DFT results

Within r2SCAN+D3(BJ), GaAlCuS3Br (Cm, no. 8) (remark: doubtful: it includes the strain energy of another functional's geometry) is found to have an energy of mixing from CuGa2S3Br and CuAl2S3Br in the Cm structure of -3.245 meV/atom.